Calculated properties

1. In2GaAlO4 (P-3m1): GGA-PBEsol (remark: doubtful: the k-mesh, or the interpolation on it, may be too coarse) bulk modulus 153 GPa
2. face-centered cubic Rh: GFN1-xTB (tight binding) bulk modulus 193 GPa; vs measured: bulk modulus 270.4 GPa (298 K, isothermal)
3. fluorite-type BaBr2: GGA-PBEsol bulk modulus 28 GPa; vs measured: BaBr2 (Pnma): bulk modulus 38.6 GPa
4. HfTeF2 (No. 123): RPBE bulk modulus 73 GPa
5. Fe4CoPtNi2 (No. 99): EAM (force field) (remark: doubtful: it relaxed to a cell whose proportions differ from the given one's by over 8%) bulk modulus 173 GPa
6. LiSb (No. 123): r²SCAN bulk modulus 43 GPa
7. CdHgSe2 (P-4m2): GGA-PBEsol bulk modulus 52 GPa
8. ScInGa2Se6 (P-3m1): SevenNet-l3i5 (machine-learned potential) bulk modulus 23 GPa
9. NbWCrSi6 (No. 107): PET-OMat-S (machine-learned potential) bulk modulus 188 GPa
10. ordered Ga0.25In0.75As0.5Sb0.5 (No. 156): SevenNet-0 (machine-learned potential) bulk modulus 38 GPa
11. cubic PbZrO3 (Pm-3m): GGA-PBE bulk modulus 157 GPa; vs measured: PbZrO3 (orthorhombic (I), Pbam): bulk modulus 154 GPa (Birch-Murnaghan fit with K' fixed at 4, high-pressure X-ray diffraction)
12. In5Al2N7 (No. 166): PET-MAD-S 1.6 (machine-learned potential) bulk modulus 204 GPa
13. Na3As (No. 194): DFT-LDA bulk modulus 27 GPa; vs measured: bulk modulus 24.5 GPa (α)
14. Al3PSb2 (No. 44), with the lattice vectors of Ga3PSb2: DFT-LDA bulk modulus 70 GPa
15. Li2PbSb2O7 (No. 139): MACE-MPA-0 (machine-learned potential) bulk modulus 109 GPa
16. Mn4FeNi5 (No. 123): PET-OMat-S (machine-learned potential) bulk modulus 150 GPa
17. MoSeTe (No. 187): optB88-vdW bulk modulus 52 GPa
18. Heusler TaRu2Al, with the lattice vectors of MoRu2Al: GGA-PBEsol bulk modulus 304 GPa
19. Li2ScTaCo4 (R-3m): MACE-MPA-0 (machine-learned potential) bulk modulus 133 GPa
20. ZnSiSb2 (No. 156): SevenNet-0 (machine-learned potential) bulk modulus 50 GPa
21. CuAl4 (R-3m): MACE-MPA-0 (machine-learned potential) bulk modulus 86 GPa
22. CoPdTe4 (No. 10): PET-OMat-S (machine-learned potential) bulk modulus 45 GPa
23. Cs2CuAsBr6 (P4/mmm): PET-OMAD-S (machine-learned potential) bulk modulus 29 GPa
24. TiMo (Cmmm): r²SCAN bulk modulus 183 GPa
25. ordered AlP0.25As0.5Sb0.25 (No. 121): GGA-PBEsol bulk modulus 70 GPa
26. orthorhombic PdSe2 (Pbca): rVV10 bulk modulus 82 GPa
27. Zn5HgS3Te3 (No. 156): PET-MAD-S 1.6 (machine-learned potential) bulk modulus 55 GPa
28. Ge5HfN8 (No. 6): PET-OMAD-S (machine-learned potential) bulk modulus 149 GPa
29. ordered Hf0.5Ti0.5GeSi (No. 22): PET-OMAD-S (machine-learned potential) bulk modulus 126 GPa
30. BaCl2 (No. 164): PET-OMat-S+D3(BJ) (machine-learned potential) bulk modulus 16 GPa; vs measured: BaCl2 (Pnma): bulk modulus 47.2 GPa
31. ordered K0.5Na0.5Co2Se2 (No. 12): SevenNet-l3i5 (machine-learned potential) bulk modulus 39 GPa
32. akimotoite (MgSiO3): PET-MAD-S 1.6+D3(BJ) (machine-learned potential) bulk modulus 207 GPa; vs measured: bulk modulus 212 GPa (ilmenite, adiabatic)